DFT results

ZrIr2Li (P4/mmm) | MACE-MPA-0 (machine-learned potential) | volume 15.4 Å³ per atom
C2HfSi (P3m1, #156) | DFT-PBEsol (remark: without LO-TO splitting) | highest zone-center phonon 785 cm⁻¹